Calculated properties

When a neutral S vacancy (site 2 of 3) in SrYBS4 in P21/m (28-atom cell) is calculated with DFT-HSE06, the calculated gap between filled and empty levels is 1.365 eV.
We ran N12 on Au replacing Cu (Au$_{Cu}$) in stannite copper cadmium tin sulfide (sublattice concentration 1/8) and found that its calculated gap between filled and empty levels is 0.401 eV.
We ran DD-r2SCANH on Ti replacing Y (Ti$_{Y}$) in KYIn$_2$Cl$_6$ in R3 (sublattice concentration 1/4) and found that its calculated gap between filled and empty levels is 4.396 eV, its net spin moment of the cell is 1 μB and its largest spin moment on one atom is 0.903 μB.
When beta-arsenic telluride in R-3m is calculated with DFT (LDA), the calculated gap between filled and empty levels is 0.189 eV.
We ran DFT (LDA) on a neutral Be-on-B antisite (Be$_{B}$) (site 3 of 3) in BeB$_2$C$_2$ in Pmmn (supercell size: 40 atoms) and found that its calculated gap between filled and empty levels is 0.000 eV.
When Ru replacing Pt (Ru$_{Pt}$) (site 3 of 3) in platinum(II) sulfide in P4$_2$/m (12.5% Ru-doped) is calculated with DFT-PBEsol, the calculated gap between filled and empty levels is 0.000 eV.
When C substituting for N (site 1 of 7) in Ga2Al5N7 in R3m (14.3% C) is calculated with WC, the calculated gap between filled and empty levels is 0.000 eV.
When Pt replacing Cu (Pt$_{Cu}$) in stannite-type copper cadmium tin selenide (sublattice concentration 1/8) is calculated with DFT-HSE06, the calculated gap between filled and empty levels is 0.000 eV.
When a Cu-on-B substitution (6-fold site) in orthorhombic MgB4 in Pnma (1 in 32) is calculated with DFT-HSE06 (remark: doubtful: the k-mesh, or the interpolation on it, may be too coarse), the calculated gap between filled and empty levels is 0.000 eV.
When a neutral N-site vacancy (V$_{N}$) (next to 3 Al, 2 Sc and 1 Y) in YScAl$_2$N$_4$ in C2/m (supercell size: 32 atoms) is calculated with vdW-DF-cx, the calculated gap between filled and empty levels is 0.000 eV.
When a neutral Rh-site vacancy (V$_{Rh}$) in BaRh$_2$F$_{12}$ in P-1 (supercell size: 30 atoms) is calculated with PBE0-1/3, the calculated gap between filled and empty levels is 1.865 eV, the net spin moment of the cell is 9 μB and the largest spin moment on one atom is 1.255 μB.
We ran DFT-HSE06 on Ti replacing Ga (Ti$_{Ga}$) (site 2 of 2) in β-gallium(III) selenide (sublattice concentration 1/12) and found that its calculated gap between filled and empty levels is 1.960 eV, its net spin moment of the cell is 1 μB and its largest spin moment on one atom is 0.852 μB.
When neutral interstitial Sb (Sb$_{i}$) in In$_2$Ga$_3$AlSb$_6$ in Pm (supercell size: 24 atoms) is calculated with DFT-HSE06, the calculated gap between filled and empty levels is 0.000 eV.
We ran optB88-vdW on Sn replacing Sb (Sn$_{Sb}$) (next to 6 Te) in Sb$_4$S$_3$SeTe$_2$ in Cm (sublattice concentration 1/12) and found that its calculated gap between filled and empty levels is 0.000 eV.
When In$_4$Ga$_2$As$_3$Sb$_3$ in P1 is calculated with DFT-HSE06, the calculated gap between filled and empty levels is 0.055 eV.
We ran r2SCAN+rVV10 on ZrRh$_3$B in Pm-3m and found that its calculated gap between filled and empty levels is 0.000 eV.
When P substituting for O (site 3 of 4) in hexagonal YGaO3 in P63cm (1 in 18) is calculated with DFT (LDA), the calculated gap between filled and empty levels is 0.251 eV.
We ran GFN1-xTB (tight binding) on Sb replacing B (Sb$_{B}$) in zinc-blende boron phosphide in F-43m (sublattice concentration 1/27) and found that its calculated gap between filled and empty levels is 0.687 eV.
We ran DFT-PBEsol on Si substituting for Al in MnFe2Al in I4/mmm (1 in 8) (remark: doubtful: the moment doesn't fit the electron count, so bands are partly filled on this k-mesh) and found that its calculated gap between filled and empty levels is 0.000 eV.
When Si replacing Al (Si$_{Al}$) (site 2 of 2) in Al$_4$TiGeO$_{10}$ in Amm2 (12.5% Si-doped) is calculated with DD-RSH-CAM, the calculated gap between filled and empty levels is 4.125 eV, the net spin moment of the cell is 1 μB and the largest spin moment on one atom is 0.738 μB.
We ran DFT-PBEsol on stannite-type Cu$_2$HgSiTe$_4$ and found that its calculated gap between filled and empty levels is 0.053 eV.
When a neutral Ga-site vacancy (V$_{Ga}$) (next to 2 As, 1 P and 1 Sb) in Ga$_4$P$_2$AsSb in Pm (supercell size: 32 atoms) is calculated with BEEF-vdW, the calculated gap between filled and empty levels is 0.000 eV.
When Mo replacing Sn (Mo$_{Sn}$) in ilmenite-type calcium stannate (sublattice concentration 1/6) is calculated with MS1 (remark: doubtful: the run may have ended in a false, metastable or unconverged electronic or spin state), the calculated gap between filled and empty levels is 0.000 eV.
When Ru replacing S (Ru$_{S}$) (3-fold site) in Sb$_2$AsS$_2$ in C2/m (sublattice concentration 1/12) is calculated with rev-vdW-DF2, the calculated gap between filled and empty levels is 0.160 eV.